First-principles data

indium zinc oxide (amorphous, 5 In per 1 Zn), O atom (bonded to 3 In and 1 Zn; 2.93 Å from the defect) at an O vacancy holding two H (charge +2; as one H on metal and a hydroxyl; the missing O was bonded to 3 In; nearest metals In at 2.0 Å, In at 2.3 Å, In at 2.7 Å, Zn at 2.8 Å and In at 3.5 Å)
functional: HSE06 on r2SCAN geometries
remark: such values missed their lab check; a learned potential made the glass
electric quadrupole coupling constant C_Q of the O-17 nucleus: 1.35 MHz

a-In–Ga–Zn–O with cation ratio In:Ga:Zn = 2:3:1, O atom (bonded to 2 In and 2 Ga; 2.73 Å from the defect) at interstitial H (charge -1; as H on metal; nearest metals Ga at 1.5 Å, Ga at 2.4 Å, Ga at 2.8 Å, Ga at 3.1 Å and Ga at 3.3 Å)
functional: LAK on r2SCAN geometries
remark: such values missed their lab check; a learned potential made the glass; usually not the lowest form at this charge; includes a lasting rearrangement of the glass
electric quadrupole coupling constant C_Q of the O-17 nucleus: 1.57 MHz

indium gallium oxide (amorphous, 1 In per 5 Ga), O atom (bonded to 1 In and 2 Ga; 3.43 Å from the defect) at an O vacancy with two H 4.2 and 7.2 Å away (charge +2; as one H on metal and a hydroxyl; the missing O was bonded to 3 Ga; the metals nearest to the vacant site are Ga at 1.9 Å, Ga at 2.2 Å, Ga at 2.3 Å, Ga at 3.0 Å and Ga at 3.0 Å)
functional: LAK on r2SCAN geometries
remark: such values missed their lab check; a learned potential made the glass
electric quadrupole coupling constant C_Q of the O-17 nucleus: 5.05 MHz

gallium zinc oxide (amorphous, 2 Ga per 1 Zn), O atom (bonded to 2 Ga and 1 Zn at 1.85 to 1.90 Å) (the higher in coupling of 2 such), melt-quench model no. 3, without defects
functional: HSE06 on r2SCAN geometries
remark: such values missed their lab check; a learned potential made the glass
electric quadrupole coupling constant C_Q of the O-17 nucleus: 5.98 MHz

amorphous In-Ga oxide (In:Ga = 1:2), O atom (bonded to 2 In and 2 Ga at 1.92 to 2.27 Å), defect-free, quenched sample 5
functional: HSE06 on r2SCAN geometries
remark: such values missed their lab check; a learned potential made the glass; the sign means little, as η is near 1
electric quadrupole coupling constant C_Q of the O-17 nucleus: 1.27 MHz

amorphous In-Ga oxide (In:Ga = 3:1), O atom (bonded to 4 In; 2.81 Å from the defect) at interstitial H (charge +1; as a hydroxyl; nearest metals Ga at 2.4 Å, In at 2.6 Å, In at 2.7 Å, In at 2.8 Å and In at 3.1 Å)
functional: HSE06 on r2SCAN geometries
remark: such values missed their lab check; a learned potential made the glass; the sign means little, as η is near 1
electric quadrupole coupling constant C_Q of the O-17 nucleus: 1.80 MHz

indium zinc oxide (amorphous, 2 In per 1 Zn), O atom (bonded to 2 In and 1 Zn; 3.26 Å from the defect) at an O vacancy with one H 2.5 Å away (charge -1; as H on metal; the missing O was bonded to 4 In; the metals nearest to the vacant site are In at 1.6 Å, In at 1.9 Å, In at 2.4 Å, In at 2.6 Å and Zn at 3.6 Å)
functional: HSE06 on r2SCAN geometries
remark: such values missed their lab check; a learned potential made the glass; it may ionize in a larger cell; metals trap two of the electrons, and in HSE06 such forms are almost never as stable as charge +1
electric quadrupole coupling constant C_Q of the O-17 nucleus: 4.97 MHz

indium gallium oxide (amorphous, 2 In per 1 Ga), O atom (bonded to 4 In at 2.12 to 2.38 Å), melt-quench model no. 3, without defects
functional: DFT-r2SCAN
remark: such values missed their lab check; a learned potential made the glass
electric quadrupole coupling constant C_Q of the O-17 nucleus: 2.02 MHz
quadrupole asymmetry parameter η: 0.57

amorphous Ga-Zn oxide (Ga:Zn = 1:1), O atom (bonded to 1 Ga and 2 Zn; 3.94 Å from the defect) at an O vacancy holding one H (charge -1; as H on metal; the missing O was bonded to 2 Ga and 1 Zn; nearest metals Zn at 1.7 Å, Ga at 1.9 Å, Zn at 2.5 Å, Zn at 3.0 Å and Ga at 3.1 Å)
functional: HSE06 on r2SCAN geometries
remark: such values missed their lab check; a learned potential made the glass; metals trap two of the electrons; includes a lasting rearrangement of the glass
electric quadrupole coupling constant C_Q of the O-17 nucleus: 4.96 MHz

a-In–Ga–Zn–O with cation ratio In:Ga:Zn = 10:1:1, O atom (bonded to 3 In and 1 Ga; 2.92 Å from the defect) at an O vacancy with one H 3.1 Å away (charge -1; as H on metal; the missing O was bonded to 4 In; the metals nearest to the vacant site are In at 1.7 Å, In at 1.9 Å, In at 2.2 Å, In at 3.1 Å and In at 3.7 Å)
functional: DFT-r2SCAN
remark: such values missed their lab check; a learned potential made the glass; it may ionize in a larger cell; metals trap two of the electrons, and in HSE06 such forms are almost never as stable as charge +1
electric quadrupole coupling constant C_Q of the O-17 nucleus: 2.82 MHz
quadrupole asymmetry parameter η: 0.17

a-In–Ga–Zn–O with cation ratio In:Ga:Zn = 1:1:2, O atom (bonded to 1 In and 2 Ga; 3.02 Å from the defect) at an O vacancy (charge 0; the missing O was bonded to 2 Ga and 1 Zn; nearest metals Ga at 1.5 Å, Ga at 1.7 Å, Zn at 2.0 Å, Zn at 3.5 Å and Ga at 3.6 Å)
functional: DFT-r2SCAN
remark: such values missed their lab check; a learned potential made the glass
electric quadrupole coupling constant C_Q of the O-17 nucleus: 5.16 MHz
quadrupole asymmetry parameter η: 0.47

a-In–Ga–Zn–O with cation ratio In:Ga:Zn = 1:4:1, O atom (bonded to 3 Ga and 1 Zn at 1.87 to 2.17 Å), melt-quench model no. 7, without defects
functional: HSE06 on r2SCAN geometries
remark: such values missed their lab check; a learned potential made the glass
electric quadrupole coupling constant C_Q of the O-17 nucleus: -3.18 MHz

amorphous In-Ga-Zn oxide (In:Ga:Zn = 2:1:3), O atom (bonded to 1 In and 3 Zn; 2.93 Å from the defect) at an O vacancy (charge 0; the missing O was bonded to 3 In and 1 Zn; nearest metals In at 1.9 Å, Zn at 2.3 Å, In at 2.4 Å, In at 2.5 Å and Zn at 2.8 Å)
functional: HSE06 on r2SCAN geometries
remark: such values missed their lab check; a learned potential made the glass; it may ionize in a larger cell; the sign means little, as η is near 1
electric quadrupole coupling constant C_Q of the O-17 nucleus: 2.73 MHz

a-In–Ga–Zn–O with cation ratio In:Ga:Zn = 1:2:1, O atom (bonded to 1 In, 2 Ga and 1 Zn; to 2 Ga and 1 Zn without the defect; 3.82 Å from the defect) at interstitial H (charge -1; as a hydroxyl; nearest metals In at 2.6 Å, In at 2.6 Å, Ga at 2.7 Å, Ga at 2.8 Å and Ga at 3.0 Å)
functional: LAK on r2SCAN geometries
remark: such values missed their lab check; a learned potential made the glass; metals trap two of the electrons, and in HSE06 such forms are almost never as stable as charge +1; includes a lasting rearrangement of the glass
electric quadrupole coupling constant C_Q of the O-17 nucleus: 2.82 MHz

indium gallium oxide (amorphous, 1 In per 1 Ga), O atom (bonded to 1 In and 2 Ga; 3.42 Å from the defect) at an O vacancy (charge +2; the missing O was bonded to 1 In and 2 Ga; nearest metals Ga at 2.2 Å, Ga at 2.3 Å, In at 2.5 Å, Ga at 2.8 Å and Ga at 3.6 Å)
functional: LAK on r2SCAN geometries
remark: such values missed their lab check; a learned potential made the glass
electric quadrupole coupling constant C_Q of the O-17 nucleus: 5.39 MHz

amorphous In-Zn oxide (In:Zn = 1:5), O atom (neighbours Zn at 1.90 Å (which has 4 O), Zn at 1.93 Å (4 O), Zn at 1.97 Å (3 O), In at 2.22 Å (6 O); 3.11 Å from the defect) at interstitial H (charge -1; as H on metal; nearest metals Zn at 1.6 Å, In at 1.9 Å, Zn at 2.2 Å, Zn at 3.1 Å and In at 3.2 Å)
functional: LAK on r2SCAN geometries
remark: such values missed their lab check; a learned potential made the glass; usually not the lowest form at this charge; includes a lasting rearrangement of the glass
electric quadrupole coupling constant C_Q of the O-17 nucleus: -1.99 MHz
quadrupole asymmetry parameter η: 0.76